compound	symmetry	method	result
La2Ta3Si4	P21/c	DFT (r2SCAN)	imaginary dielectric function ε_2 (interband only) at 3 eV 15; imaginary dielectric function ε_2 (interband only) at 5 eV 11
Mg6Rh5Zn	Immm, no. 71	DFT (r2SCAN)	imaginary dielectric function ε_2 (interband only) at 0.5 eV 62; imaginary dielectric function ε_2 (interband only) at 0.75 eV 34; imaginary dielectric function ε_2 (interband only) at 1 eV 28; imaginary dielectric function ε_2 (interband only) at 1.25 eV 30; imaginary dielectric function ε_2 (interband only) at 1.5 eV 28; imaginary dielectric function ε_2 (interband only) at 2 eV 18
IrGa2	Cmcm	DFT (r2SCAN)	imaginary dielectric function ε_2 (interband only) at 3 eV 15; imaginary dielectric function ε_2 (interband only) at 5 eV 13
Ag2PF6	C2/c, no. 15	DFT (r2SCAN)	imaginary dielectric function ε_2 (interband only) at 0.5 eV 0.02; imaginary dielectric function ε_2 (interband only) at 0.75 eV 0.00; imaginary dielectric function ε_2 (interband only) at 1 eV 0.00; imaginary dielectric function ε_2 (interband only) at 1.25 eV 0.00; imaginary dielectric function ε_2 (interband only) at 1.5 eV 0.00; imaginary dielectric function ε_2 (interband only) at 2 eV 0.00
Ba5Pb3	I4/mcm, no. 140	DFT (r2SCAN)	imaginary dielectric function ε_2 (interband only) at 3 eV 9.3; imaginary dielectric function ε_2 (interband only) at 5 eV 4.1
Ca2HfNbAs4	P2/m, no. 10	DFT (r2SCAN)	imaginary dielectric function ε_2 (interband only) at 3 eV 9.2; imaginary dielectric function ε_2 (interband only) at 5 eV 11
NbPd4In	C2/m	DFT (r2SCAN)	imaginary dielectric function ε_2 (interband only) at 3 eV 20; imaginary dielectric function ε_2 (interband only) at 5 eV 6.7
Sr2PdPt	P4/mmm, no. 123	DFT (r2SCAN)	imaginary dielectric function ε_2 (interband only) at 3 eV 7.2; imaginary dielectric function ε_2 (interband only) at 5 eV 3.9
WPd12Zn3	P4/mmm	DFT (r2SCAN)	imaginary dielectric function ε_2 (interband only) at 3 eV 16; imaginary dielectric function ε_2 (interband only) at 5 eV 5.7
Sc4Rh2PdIn	R-3m, no. 166	DFT (r2SCAN)	imaginary dielectric function ε_2 (interband only) at 0.5 eV 78; imaginary dielectric function ε_2 (interband only) at 0.75 eV 43; imaginary dielectric function ε_2 (interband only) at 1 eV 21; imaginary dielectric function ε_2 (interband only) at 1.25 eV 11; imaginary dielectric function ε_2 (interband only) at 1.5 eV 8.1; imaginary dielectric function ε_2 (interband only) at 2 eV 6.5
Ca5ZnPb3	P63/mcm	DFT (r2SCAN)	imaginary dielectric function ε_2 (interband only) at 3 eV 8.8; imaginary dielectric function ε_2 (interband only) at 5 eV 5.4
Mn8N	I4/mmm	DFT (r2SCAN)	imaginary dielectric function ε_2 (interband only) at 0.5 eV 69; imaginary dielectric function ε_2 (interband only) at 0.75 eV 25; imaginary dielectric function ε_2 (interband only) at 1 eV 19; imaginary dielectric function ε_2 (interband only) at 1.25 eV 14; imaginary dielectric function ε_2 (interband only) at 1.5 eV 15; imaginary dielectric function ε_2 (interband only) at 2 eV 12